Crystal & Space group & Theory & Result \\
\hline
β-tellurium(VI) oxide & - & diffusion Monte Carlo on cohesion (with LDA's fixed nodes) & DMC atomization energy per atom 3.22 eV per atom \\
GeV2O6 & P-1 & r²SCAN+U & E$_f$ -2.22 eV per atom \\